Calculated properties

Compound; Space group; Case; Theory; Remark; Result
an O vacancy in amorphous In-Al oxide (In:Al = 2:1); -; -; HSE06 (relaxed in HSE06); "a learned potential made the glass; not checked against measurements; the RPA puts such levels lower in energy; leaves out sites that trap nothing; some of its traps are shallow in r2SCAN, and may ionise in a larger cell"; "standard deviation among sites of the thermodynamic charge transition level (+2/0) 0.42 eV; site-to-site variation (standard deviation) of the +2/0 level, after any energetically favourable hop at each charge 0.22 eV; σ of the (+2/0) transition level over sites, same site for both charge states 0.26 eV"
In-Zn-O in the amorphous phase (In:Zn at. ratio 1:3); -; 54 Zn atoms, defect-free, quenched sample 7; r2SCAN; "such values missed their lab check; a learned potential made the glass"; "mean abs(C_Q) of Zn-67 over all sites 18.9 MHz; mean abs(C_Q) of ⁶⁷Zn (45 sites, Zn–O CN = 4) 18.3 MHz; mean abs(C_Q) of ⁶⁷Zn (8 sites, Zn–O CN = 5) 19.0 MHz"
Ru in place of Si at the coincidence-lattice heterointerface of C54 TiSi2(001) and a graphene bilayer; -; one solute atom per 0.59 nm², matched at 1:4 surface cells, rotated by 0.1°, graphene strained by -2.8% and -3.4%, with a the shortest axis and c the longest; rev-vdW-DF2; "not checked against measurements; an idealized interface, with no sites tried inside the graphene"; lowest segregation energy, referenced to a substitutional site in bulk TiSi2 (negative values favour segregation) -2.31 eV
polar orthorhombic hafnium oxide; Pca21; H_i-Al_Hf associate, charge -1, spin 1/2, about C1 symmetry, nucleus: O with 4 Hf at 2.10 to 2.27 Å, 2.27 Å from the atom with the most spin; r²SCAN on HSE06 geometries; "this charge is never the stable one; the electron may be partly the host's own; in a test radical the isotropic part was over 25% off the all-electron value"; "¹⁷O A_iso -18.9 MHz; anisotropic ¹⁷O hyperfine coupling constant b (A∥ = a + 2b) -6.98 MHz"
otherwise clean Si(001) surface in its 2×1 reconstruction under −1.5% in-plane strain; -; "reaction SiH3* → SiH2* + H* (decomposition of an adsorbed fragment; the group's H moves to a surface Si atom that is three or more bonds from its site, and its Si atom bonds to a surface Si atom that is two bonds from its site) at the two atoms of one dimer (Si-SiH3 and Si-H), 2.29 nm² cell"; r²SCAN+rVV10; "this method missed its lab check on barriers; a bare dimer is flat rather than buckled in some state; a spin crossing wasn't calculated; its electronic state is in doubt"; "forward activation energy 0.98 eV; backward reaction barrier 1.66 eV"
Zn0.67Mg0.33O:S (wurtzite, 8.33% of anion sites substituted); -; stress-free, one quasi-random Zn32Mg16O44S4 cell; r²SCAN+rVV10; not checked against measurements; vL along c at constant D 6.81 km s⁻¹
wurtzite ZnO with Se on 2.08% of the anion sites; -; stress-free, Zn48O47Se cell, uniform polarization reversal through the layered hexagonal structure; r²SCAN+rVV10; -; "transition-state cell volume normalised by the number of cation sites 22.82 Å^3; ratio of lattice constants c/a at the transition state 1.313; computed bandgap energy (at the transition state) 1.10 eV"
gaseous Mo(C2Me2)(CO)5; -; name: (2-butyne)pentacarbonylmolybdenum; ωB97X-D3(BJ); -; "shortest center-to-ligand Mo-C distance 1.989 Å; maximum centre-to-ligand Mo–C distance 2.459 Å; minimum C-Mo-C angle 88 °; largest ∠C–Mo–C 178 °; smallest C-Mo-C2Me2 angle 91 degrees; largest C-Mo-C2Me2 angle 180 degrees"
reaction AlH3(N(CH3)3)* → AlH2(N(CH3)3)* + H* on Al/Ni-terminated NiAl(110) precovered with 3.2 PF3 per nm²; -; 0.94 nm² cell; r²SCAN+rVV10//rev-vdW-DF2; the same calculation in rev-vdW-DF2 missed its lab check on clean surfaces' barriers; "energy barrier for the surface reaction from the adsorbed initial state 0.01 eV; TS energy vs. gas-phase reactant -2.45 eV; change in transition-state energy from the clean surface, with both energies relative to the gas -0.20 eV"
α-cristobalite SiO2(101) with 4.9 single silanols per nm²; -; "band of the rock of CH3 bonded to Si (the highest in wavenumber of 4 such; one mode per cell) at the reacting site after the step O-H* + SiMe3Cl → O-SiMe2Cl* + CH4, 1.6 nm² cell"; rev-vdW-DF2; "not checked against measurements; the product may have lower forms"; infrared band strength per cell for out-of-plane polarisation 1.0 km/mol
an α-In2Se3-type monolayer of GaInS2Se (S-Ga-Se-In-S from the bottom); -; relaxed from a polar start, fourfold metal below and sixfold above; r2SCAN; "not checked against measurements; another form is lower than the polar one"; "cell parameter a 3.810 Å; separation of the two outermost atomic planes 6.27 Å; central-anion displacement above the metal mid-height 0.275 Å; out-of-plane 2D polarization (positive upward) -13.54 pC/m; electrostatic potential difference (top vacuum minus bottom vacuum) -1.529 V"
V_Ga + H near the Si3N4/Al0.25Ga0.75N interface (polar faces); -; 3.2 Å into the Al0.25Ga0.75N from interface 1, the metal face, (0001), of Al0.25Ga0.75N against Si3N4; HSE06; "one site in one model; a metastable level; the defect moves or rebonds away from this site; includes a wider rearrangement of the stack; a broken-symmetry spin state; this method missed its lab check"; E(+2/+1) − EV, with EV of Al0.25Ga0.75N 0.64 eV